{"formula": "InAl2As3", "sg": "Cc", "case": "Cd on In's site", "xc": "the study of a defect (r2SCAN+rVV10, against HSE06's band edges)", "defect's formation energy in mid-gap, under the growth that favours it [eV]": 0.09, "defect's formation energy in mid-gap on its cheapest site, under the growth that favours it [eV]": 0.09}
{"formula": "Sc2S3", "sg": "Fddd", "case": "Mn substituting for Sc", "xc": "the study of a defect (r2SCAN, against HSE06's band edges)", "defect's formation energy in mid-gap, under the growth that favours it [eV]": 0.34, "defect's formation energy in mid-gap on its cheapest site, under the growth that favours it [eV]": 0.34}